DFT results

* HZO [Pc], Cu-on-Hf substitution ($\mathrm{Cu_{Hf}}$), polar orthorhombic phase, Hf and Zr in alternate (001) planes, charge +1, spin 2, about C1 symmetry, nucleus: Zr with 7 O at 2.04 to 2.30 Å, 3.62 Å from the atom with the most spin: HSE06 (remark: hardly checked against measurements for such a metal; this charge is never the stable one; a lower, rearranged state exists; the isotropic part lacks core polarization) axial ⁹¹Zr hyperfine coupling b (A∥ = a + 2b) -0.75 MHz